Simulation summary

We ran r²SCAN on manganese incorporated on the nickel sublattice in CuNiO2 in P63/mmc (1 of 8 replaced) and found that its a-axis lattice constant is 2.922 Å, its c-axis length is 11.29 Å, its mean distance between the dopant and its 6 nearest neighbours is 1.914 Å and its relative change in volume per atom is 0.844 %.